## Mn2FeRh4Pb in Pmmn
DFT (r2SCAN) results
shear modulus G: 82 GPa
E-modulus: 215 GPa

## K7Tl3Hg9MoS20 in C2, interstitial Ag
r2SCAN+rVV10 results
Ag–host binding energy for a single guest atom: -1.00 eV
effective volume of one added silver atom: 36.7 Å^3
Δμ_tot of the cell upon incorporation of a single Ag atom: 0.99 μB

## tetragonal Si39C41 in P-42m, tetragonal
DFT (r2SCAN) results
ρ: 3.23 g/cm3
E_hull (compound itself excluded from the hull): 41 meV atom⁻¹
atomization energy per atom: 6.43 eV/atom

## triclinic VAlO4 in P-1, triclinic
DFT (r2SCAN) results
E_form: -2.9 eV/atom